compound & space group & system & method & remark & calculated band gap [eV] \\
\hline
cubic CuPt7 & #225 & +2% uniaxial deformation along [111], cell otherwise fixed & HSE06 & - & 0.00 \\
trigonal Al6Cu3Pt & #156 & (0001) plane strained biaxially by -1.2% & PBEsol & - & 0.00 \\
GaAlPAs & Pmm2 & +2.25% biaxial strain in the (100) plane, other dimensions held & GLLB-SC & - & 1.79 \\
tetragonal CaMgRb2Sb2 & #115 & +0.5% [001] uniaxial strain & SCAN0 & - & 2.64 \\
C4Cl4S3 & P-1 & -1.5% biaxial strain in the (001) plane & HSE06+D3 & - & 3.21 \\
antiperovskite Ca3OSn & - & -1.5% [111] uniaxial strain & PBEsol & doubtful & 0.00 \\
LaLuCu2O6 & R32 & at 8 GPa & HSE06 & - & 0.00 \\
trigonal Co2HfNiSi5 & #156 & +1.6% [0001] uniaxial strain & SOGGA & - & 0.00 \\
Ca4Bi2O & I4/mmm & +4.5% biaxial strain in the (100) plane, other dimensions held & HSE06 & - & 1.34 \\
orthorhombic CuNbNi2Ti & #40 & - & PBEsol & - & 0.00 \\
orthorhombic PdTe5 & #65 & - & r2SCAN & - & 0.00 \\
orthorhombic Al2CuNi & #44 & (001) plane strained biaxially by +1% & AM05 & - & 0.00 \\